{"compound": "tetragonal BaSr3Ti4O12", "space_group": "I4mm, #107", "system": "hydrogen at an interstitial site (H(i))", "method": "a hydrogen-like model (on r2SCAN's band mass)", "remark": "a hydrogen-like estimate", "donor ionization energy ΔED from the conduction band edge [eV]": 0.00, "deepest defect energy level (above the VBM or below the CBM, whichever is closer) [eV]": 0.00}
{"compound": "rhombohedral HgMo6Se8", "space_group": "R-3, #148", "method": "r²SCAN", "remark": "the magnetic order is undecided", "net spin moment [μB per atom]": 0.11}
{"compound": "CsCl-type ScIr(210) surface", "method": "r²SCAN", "E_vac − EF [eV]": 3.58}
{"compound": "hexagonal Bi3(TeO6)(BO3)", "space_group": "P6_3, #173", "method": "r²SCAN", "heat of formation [eV atom⁻¹]": -1.55}
{"compound": "monoclinic Sr4Zr4O11", "space_group": "Pm, #6", "system": "neutral oxygen vacancy (VO), O-rich", "method": "r2SCAN+rVV10", "formation energy [eV]": 6.64}
{"compound": "TlY3O6", "space_group": "Ia-3", "method": "HSE06", "atomic volume [Å^3/atom]": 14.8}
{"compound": "orthorhombic HoGeSi(111) surface", "space_group": "Cmcm, #63", "method": "r²SCAN", "E_vac − EF [eV]": 3.83}
{"compound": "orthorhombic Ti6VIr5", "space_group": "Cmmm, #65", "method": "r²SCAN", "ρ_calc [g cm⁻³]": 12.20, "energy above the lowest-energy combination of other phases [meV atom⁻¹]": 13, "cohesive energy Ec [eV atom⁻¹]": 6.56, "total DOS at the Fermi energy [per eV per atom]": 0.45}
{"compound": "BiInO3", "space_group": "Pna21", "method": "HSE06 (on a learned potential's structures, which DFT didn't relax again where its forces were small, with any size correction from that potential's own relaxations, and in HSE06's lattice)", "remark": "here with no correction for the supercell's size", "HSE06 hybrid-functional diffusion barrier of oxygen vacancies along the easiest route [eV]": 0.48}
{"compound": "monoclinic Li2Al2SiO6", "space_group": "Cc, #9", "method": "HSE06", "heat of formation [eV atom⁻¹]": -2.75}
{"compound": "BeHf6N4", "space_group": "C2/m", "method": "r²SCAN", "ρ_calc [g cm⁻³]": 12.86, "energy above the lowest-energy combination of other phases [meV atom⁻¹]": 115, "cohesive energy Ec [eV atom⁻¹]": 6.92, "total DOS at the Fermi energy [per eV per atom]": 0.29}
{"compound": "cubic Y2CdIn(110) surface", "space_group": "Fm-3m, #225", "method": "r²SCAN", "E_vac − EF [eV]": 3.73}